Simulation summary

(11-20) rhombohedral Pb2SSe surface [R-3m], 6.5 Å film | PBE | γ_surf: 0.52 J/m2
orthorhombic NbTa2CN2 [Amm2] | PET-MAD-S 1.6 (machine-learned potential) | bulk elastic modulus: 271 GPa